DFT results

Calculations on a neutral N vacancy (next to 3 Mo and 3 Ti) in HfTi2MoN4 (space group P-3m1) (32-atom cell) with HSE06 yield a N(E) within ~0.4 eV of E_F of 0.375 states/eV per atom.